Calculated properties

CH3CH2OH* → CH3CH2O* + H* on Cp-precovered Rh(111) (1.9 Cp/nm²), supercell area of 1.57 nm²
functional: r2SCAN+rVV10//rev-vdW-DF2
remark: the same calculation in rev-vdW-DF2 missed its lab check on clean surfaces' barriers; the slab's lower magnetic state isn't used; it binds differently on the clean surface; the clean surface's cell may differ in width
ΔEa,app (covered − clean), with gas-phase reference states: -0.04 eV

H2(ad) → 2 H(ad) on the Me-amd-precovered Ru(10-15) surface, 2.4 Me-amd per nm², 1.69 nm² cell, Me-amd: N,N'-dimethylacetamidinate
functional: optB88-vdW//rev-vdW-DF2
remark: the same calculation in rev-vdW-DF2 missed its lab check on clean surfaces' barriers; the clean surface's cell may differ in width
ΔEa,app (covered − clean), with gas-phase reference states: 0.48 eV